Simulation summary

Q: What does r²SCAN give for ordered ZrSb0.5As0.5 (space group P63/mmc, #194)?
A: The 4d-projected local density of states at the Fermi level per eV per zirconium atom is 0.50, the 5s-projected local density of states at the Fermi level per eV per antimony atom is 0.005, the 5p-projected local density of states at the Fermi level per eV per antimony atom is 0.039, the 4s-projected local density of states at the Fermi level per eV per arsenic atom is 0.001 and the 4p-projected local density of states at the Fermi level per eV per arsenic atom is 0.024.

Q: What does r²SCAN give for Sr2BiIrO6 (space group R-3, #148)?
A: The average Bader charge of Sr is 1.63 e, the average Bader charge of Bi is 1.97 e, the average Bader charge of Ir is 2.00 e and the average Bader charge of O is -1.20 e.

Q: What does r²SCAN give for Rh4Pt4Sb (space group I4/mmm, #139)?
A: The ρ × λ (worst axis) is 7.28 ×10⁻¹⁶ Ω m².

Q: What does r²SCAN give for CaRhF6 (space group C2/m)?
A: The total magnetic moment per atom is 0.00 Bohr magnetons per atom.

Q: What does r²SCAN give for Ti3Mn2Pd (space group P4/mmm, #123)?
A: The elastic stiffness constant C11 is 348 GPa, the elastic stiffness constant C12 is 104 GPa, the elastic stiffness constant C13 is 111 GPa, the elastic stiffness constant C33 is 325 GPa, the elastic stiffness constant C44 is 52.1 GPa and the elastic stiffness constant C66 is 73.9 GPa.

Task: estimate the r²SCAN result for Y3InGe2 (space group Pnma, #62).
Answer: 4d-projected local density of states at the Fermi level per eV per yttrium atom 0.60, 5s-projected local density of states at the Fermi level per eV per indium atom 0.045, 5p-projected local density of states at the Fermi level per eV per indium atom 0.16, 4s-projected local density of states at the Fermi level per eV per germanium atom 0.010 and 4p-projected local density of states at the Fermi level per eV per germanium atom 0.11

Task: estimate the HSE06 result for C14H24Ag2F4O4S4 (space group P-1, #2).
Answer: calculated energy band gap 4.84 eV

Q: What does r2SCAN+U give for Mn3O5 (space group P-1, #2)?
A: The elastic stiffness constant C24 is 33.9 GPa, the elastic stiffness constant C25 is 8.5 GPa, the elastic stiffness constant C26 is -6.8 GPa, the elastic stiffness constant C34 is 15.9 GPa, the elastic stiffness constant C35 is 14.4 GPa and the elastic stiffness constant C36 is -2.1 GPa.

Task: estimate the r²SCAN result for Mo3Al2Ge4 (space group C2).
Answer: Ge 4p electron count per atom (filled states) 2.7 and EF-referenced center of mass of the occupied Ge 4p partial DOS -4.04 eV

Q: What does r²SCAN give for Hf5TiC5 (space group C2/m, #12)?
A: The elastic stiffness constant C46 is 1.1 GPa.

Q: What does r²SCAN give for TiFeZn (space group I4mm, #107)?
A: The nearest-neighbour Ti–Fe distance is 2.55 Å and the nearest-neighbour Fe–Zn distance is 2.63 Å.

Q: What does r²SCAN give for Ca2YPd2 (space group P4/mbm, #127)?
A: The intensity reflection coefficient at 450 nm is 44 %, the intensity reflection coefficient at 550 nm is 49 %, the intensity reflection coefficient at 633 nm is 56 % and the intensity reflection coefficient at 650 nm is 56 %.